Calculated properties

adsorbate-free NiAl(110), ordered monolayer of the phosphonic acid C2H7O3P (R-PO(OH)2 → RPO3H* + ½ H2, R = ethyl), molecules packed at 4.33 per nm², 1 to a cell
functional: rev-vdW-DF2
remark: this kind of calculation missed its lab check; such changes were mostly too negative
ΔΦ: -1.96 eV

monoclinic HfO2 (space group P21/c), S on O's site next to a vacancy of O, on the O site with 3 Hf neighbours at a mean 2.08 Å and the O site with 3 Hf neighbours at a mean 2.08 Å, net spin 0 μB at charge +2 and 1 μB at charge +1, in a metastable form at charge +1
functional: HISS
remark: it has rearranged away from the named sites; this method missed its lab check
(2+/+) thermodynamic transition level above the valence band edge: 5.01 eV
(2+/+) thermodynamic transition level below the conduction band edge: 1.57 eV

(001)-oriented polar orthorhombic Hf$_{0.5}$Zr$_{0.5}$O$_{2}$ (space group Pca2_1) between short-circuited titanium-terminated TiN(111) electrodes, 8 cation planes thick, ordered alloy, rock-salt TiN strained to fit the film, abrupt single-domain model, polarization counted from cubic fluorite, with Sc in place of all the outermost cations and 1/2 O removed for each outermost cation at its top interface, polarized away from the top interface
functional: spin-polarized r²SCAN+rVV10 on geometries relaxed without spin
remark: the same calculation in HSE06 missed its lab check; the film became distorted at an interface
n-type SBH (polarization away from the interface): 1.96 eV
electron Schottky barrier height with polarization pointing toward the interface: 0.38 eV
hole Schottky barrier height with polarization pointing away from the interface: 2.63 eV
hole injection barrier at the electrode to which the polarization points: 4.21 eV

Mg-doped monoclinic HfO$_{2}$ (P21/c) with Mg on 6.25% of cation sites and charge-compensating vacancies on 3.12% of O sites, lattice-matched to the polar phase's (001) plane under -2% biaxial strain, own minimum-energy orientation, cation disorder from a single Hf$_{30}$Mg$_{2}$O$_{62}$ SQS
functional: HSE06 on r²SCAN+rVV10 geometries
remark: not checked against measurements
energy above the polar Pca2_1 film: -56.5 meV per formula unit